First-principles data

Crystal	Symmetry	System	Theory	Remark	Result
Nb<sub>3</sub>B<sub>4</sub>	Immm, orthorhombic	ε<sub>biax</sub> = -2.4% in the (100) plane	LDA	-	DOS near E<sub>F</sub> (about ±0.2 eV) 0.269 states/eV per atom; ΔE vs. the undeformed cell 25.75 meV per atom; average in-plane stress (σ<sub>xx</sub> + σ<sub>yy</sub>)/2 (tensile > 0) -17.50 GPa
AlTa<sub>2</sub>C	R3m, rhombohedral	-	PBEsol	-	DOS near E<sub>F</sub> (about ±0.2 eV) 0.335 states/eV per atom; average electron speed at the Fermi level 5.631 10⁵ m/s
AuNi3	Pm-3m	-	r²SCAN+rVV10	-	DOS near E<sub>F</sub> (about ±0.2 eV) 1.375 states/eV per atom; average electron speed at the Fermi level 2.581 10⁵ m/s; spin polarization ratio near the Fermi energy -78.86 %; largest on-site spin moment 0.702 μ_B
Al<sub>3</sub>AgY<sub>3</sub>Si<sub>2</sub>	P-62m, hexagonal	-	MS-PBEl	doubtful	DOS near E<sub>F</sub> (about ±0.2 eV) 0.474 states/eV per atom
W<sub>2</sub>Nb<sub>3</sub>	R-3m, rhombohedral	-	PBEsol	-	DOS near E<sub>F</sub> (about ±0.2 eV) 0.757 states/eV per atom; modulus of rigidity (Hill average) 67.73 GPa; polycrystalline Young's modulus (Hill) 185.2 GPa; elastic constant C<sub>11</sub> 321.9 GPa; elastic constant C<sub>12</sub> 187.6 GPa; elastic constant C<sub>13</sub> 199.3 GPa
Cu<sub>2</sub>Pt<sub>3</sub>	R-3m, rhombohedral	under 8 GPa pressure	PBEsol+SOC	-	DOS near E<sub>F</sub> (about ±0.2 eV) 0.764 states/eV per atom
ordered Pt<sub>3</sub>Si<sub>0.5</sub>Ge<sub>1.5</sub>	C2/m, monoclinic	+1.6% uniaxial strain parallel to [100]	LDA	-	DOS near E<sub>F</sub> (about ±0.2 eV) 0.382 states/eV per atom; ΔE vs. the undeformed cell 1.702 meV per atom; uniaxial stress (+ tensile, − compressive) 2.162 GPa
Ga<sub>3</sub>AlN<sub>2</sub>Sb<sub>2</sub>	P3m1, trigonal	-	LDA	-	DOS near E<sub>F</sub> (about ±0.2 eV) 0.345 states/eV per atom